When an O atom (bonded to 2 Ga and 2 Zn; 3.95 Å from the defect) at an O vacancy holding two H (charge +2; as one H on metal and a hydroxyl; the missing O was bonded to 2 In and 2 Ga; nearest metals Ga at 1.9 Å, Ga at 2.4 Å, In at 2.5 Å, In at 3.0 Å and In at 3.4 Å) in amorphous In-Ga-Zn oxide (In:Ga:Zn = 2:3:1) is calculated with r2SCAN (remark: not checked against measurements; a learned potential made the glass; without the cell's charged background, about 0.2 eV higher per unit of positive charge; with the core hole its sign may differ), the O 1s BE shift (initial state only) vs. mean O BE of the defect-free film is 0.74 eV and the O 1s binding energy shift in the initial-state approximation, relative to the same atom without the defect is 0.10 eV. When Al-N bond breaking by HCl(aq) in AlN modeled as an AlCl₂(H₂O)-NHAl(OH)₂(H₂O) cluster (with 3 extra waters treated explicitly, 1 mol L⁻¹ preassembled etchant, metal first coordinates the incoming group) is calculated with ωB97M-V/SMD//B3LYP-D4 (remark: this method missed its lab check; a structure keeps a stray imaginary mode; the metal has fewer neighbors than in many solids, so may react far more easily than its film; the metal may hold too few waters; ωB97M-V's barriers on metals are below measured ones; forms with a further bridge, which can be much lower, were left out), the Gibbs free energy of activation ΔG‡ at 25 °C for the greatest climb from the reactants or any previously reached minimum is 82.1 kJ/mol and the base-10 logarithm of the per-bond Eyring rate in s⁻¹ at 25 °C and a pre-associated etchant concentration of 1 mol L⁻¹ is -1.6. When zirconium disulphide (ZrS₂) [P-3m1, No. 164] (1T, tensile strain along [0001] with all other stresses allowed to relax) is calculated with r2SCAN+rVV10, the gap between the layers (at 0% tensile strain) is 2.973 Å, the gap between the layers (at 1% tensile strain) is 3.028 Å, the gap between the layers (at 2.5% tensile strain) is 3.110 Å, the gap between the layers (at 5% tensile strain) is 3.251 Å, the gap between the layers (at 7.5% tensile strain) is 3.394 Å and the gap between the layers (at 8.8% tensile strain) is 3.467 Å. When a wurtzite-phase ZnO(0001) film with top and bottom NiAl(110) electrodes shorted together (film thickness 8 cation planes, CsCl-structured NiAl strained in-plane to match the film, atomically sharp interfaces, single-domain state) is calculated with r2SCAN+rVV10 (remark: not checked against measurements), the minor principal strain imposed on the electrode to fit the film (positive in tension) is -2.2 % and the maximum principal strain of the electrode matched to the film (tensile positive) is -0.1 %. We ran LDA on r2SCAN+rVV10 geometries on an orthorhombic (Pca2_1) ZrO₂(001) ferroelectric capacitor with Ti-terminated TiN(111) electrodes at zero bias (8 cation planes thick, rock-salt TiN strained to fit the film, abrupt single-domain model, polarization counted from cubic fluorite, with 1 O removed for each outermost cation at its top interface, at the bottom electrode) (remark: the same calculation in r2SCAN+rVV10 missed its lab check; a band edge is near the Fermi level in r2SCAN+rVV10, so carriers may spill into the film; electrons in the film probably pin an interface's barrier; includes any change in the interface's bonding) and found that its n-type SBH difference between polarization states (away from minus toward the electrode) is 0.45 eV. We ran PBEsol on HSE06 geometries on an As dangling bond (backed by two Ga and one As) (charge -1; 1.2 Å into the GaAs from the interface; nearest its centre are As at 0.0 Å, Ga at 2.5 Å and As at 2.5 Å) in a stack of Al₂O₃/As-terminated GaAs(001) (remark: atoms' shifts narrowly missed their lab check; one small model of the interface) and found that its change in initial-state Ga 2p binding energy caused by the defect at one atom 4.0 Å from its centre is -0.23 eV, its defect-induced initial-state As 3d binding-energy shift for one atom 4.1 Å from the defect center (lower-valued of 2 site types at that distance) is -0.34 eV and its initial-state As 3d BE shift due to the defect for the atom with the higher of 2 distinct values 4.1 Å from its center is -0.17 eV. When an isolated zirconium adatom at a B step on Zr(0001) is calculated with r2SCAN+rVV10 (remark: this method missed its lab check on metal adatoms; the slab's magnetism may be an artefact), the step-foot adsorption energy, E_ads = E(slab+atom) − E(slab) − E(atom) is -5.744 eV. When the aqueous Si-Si bond oxidation reaction Si(SiH₃)(OH)₂-SiH₃ + H₂O₂ (cluster model of silicon) (multistep oxidation in 1 M etchant with 6 extra explicit solvent waters) is calculated with r2SCAN-D4/SMD//B3LYP-D4 (remark: this method missed its lab check; in ωB97M-V/SMD it lies below a neighboring minimum, so is no barrier from that side), the Gibbs energy of activation for TS1 measured from the separated reactants (Si-O formation and H transfer, 25 °C) is 54.5 kJ/mol. We ran PBEsol with a finer k-mesh on r2SCAN+rVV10 geometries on a shorted capacitor of tetragonal (P4mm) BaTiO3 (001) between Ru(0001) electrodes (11 cation planes thick, ending in BaO, hcp Ru strained to fit the film, single domain) (remark: the same calculation in HSE06 missed its lab check; an interface reacted) and found that its electron barrier height for polarization directed away from the interface is 0.45 eV, its electron barrier Φe at the interface with positive bound polarization charge is 0.59 eV, its hole Schottky barrier height with polarization pointing away from the interface is 1.37 eV and its p-type SBH (polarization into the interface) is 1.23 eV. We ran PBE0-D3(BJ)//ωB97X-D3(BJ) on the gas-phase reaction of CoH(PF₃)₃ with CH₃CH₂I giving the oxidative-addition product CoH(C₂H₅)I(PF₃)₃ (remark: the same calculation in ωB97M-V missed its lab check on activation energies; backside and radical paths weren't searched) and found that its Δ‡H at 298 K (singlet PES, referenced to separated reactants) is 33.3 kJ/mol. We ran transition-state theory with Eckart tunneling on ωB97M-V//ωB97X-D3(BJ) on the gas-phase addition Ir(Me-amd)(CO)₂ + N₂H₄ = Ir(Me-amd)(NH₂)₂(CO)₂ (Me-amd: N,N'-dimethylacetamidinate) (remark: this method missed its lab check on rates; spin-contaminated; may be far slower at low pressure) and found that its log10 of the ratio of reaction rate to collision rate at 100 °C in the high-pressure limit is -35.1, its log10 of the ratio of reaction rate to collision rate at 200 °C in the high-pressure limit is -29.0, its log10 of the ratio of reaction rate to collision rate at 300 °C in the high-pressure limit is -25.0 and its log10 of the ratio of reaction rate to collision rate at 400 °C in the high-pressure limit is -22.1. We ran r2SCAN on S at the Σ = 9 (114)[1-10] symmetric tilt grain boundary in fcc Ir (interstitial solute, areal density 0.8 nm⁻²) (remark: a lower structure may exist) and found that its minimum S–Ir separation is 2.24 angstrom, its Q_Bader of solute S is -0.27 e and its additional expansion perpendicular to the boundary plane vs. the clean boundary is 0.10 angstrom. When an O atom (bonded to 2 Ga and 1 Zn at 1.87 to 1.99 Å) in amorphous Ga-Zn oxide (Ga:Zn = 1:1) (defect-free, quenched sample 6) is calculated with r2SCAN (remark: such values missed their lab check; a learned potential made the glass), the ¹⁷O quadrupolar coupling constant C_Q is 5.93 MHz and the ηQ is 0.07. When the reaction B-O + HBr → B-Br + H-O of one molecule with one B-O bond in BPSG oxide with atomic ratios B/Si = 3/14 and P/Si = 2/14 (simulation cell Si₂₈B₆P₄O₇₅) (one representative 1.36 Å B–O bond in a 137° B–O–Si linkage, with 3 O ligands on the attacked B and 1 B and 1 Si on the leaving O) is calculated with transition-state theory on r2SCAN+rVV10 (remark: not checked against measurements; the glass is a bond-switching model; the attacked bond doesn't fully break; no tunnelling or back reaction), the log10 of the frequency factor in s⁻¹ at 25 °C, zero-point term included is 13.7, the base-10 logarithm of the unimolecular rate constant in s⁻¹ for reaction of the pre-reactive complex at 400 °C is 5.5, the lg r at 400 °C (reaction frequency r per bond in s⁻¹, gas uptake equilibrated at 1 bar) is -3.5, the log10 of the frequency factor in s⁻¹ at 400 °C, zero-point term included is 13.2, the base-10 logarithm of the unimolecular rate constant in s⁻¹ for reaction of the pre-reactive complex at 900 °C is 8.6 and the lg r at 900 °C (reaction frequency r per bond in s⁻¹, gas uptake equilibrated at 1 bar) is 0.4. When a 6-layer stack of BN in Ab Bc Ca Ab Bc Ab stacking (registry given bottom first, anions in caps) is calculated with rev-vdW-DF2 (remark: not checked against measurements), the ΔV (electrostatic potential averaged over atomic sites, layer 2 − layer 1, counted from the bottom) is 163.0 mV, the ΔV (electrostatic potential averaged over atomic sites, layer 3 − layer 2, counted from the bottom) is 143.3 mV, the ΔV (electrostatic potential averaged over atomic sites, layer 4 − layer 3, counted from the bottom) is 141.9 mV, the ΔV (electrostatic potential averaged over atomic sites, layer 5 − layer 4, counted from the bottom) is 134.0 mV and the ΔV (electrostatic potential averaged over atomic sites, layer 6 − layer 5, counted from the bottom) is -157.1 mV. When adsorbed CO on RhAl(110) (mixed Al/Rh termination, Al precoverage 11.9 nm⁻²) (simulation cell of 1.01 nm² in the surface plane) is calculated with optB88-vdW//rev-vdW-DF2 (remark: the same calculation in rev-vdW-DF2 missed its lab check on clean surfaces; the surface itself rearranges), the adsorption energy ΔE_ads (exothermic negative) is -0.90 eV and the coverage-induced change in adsorption energy from the clean surface (positive if weaker) is 0.91 eV.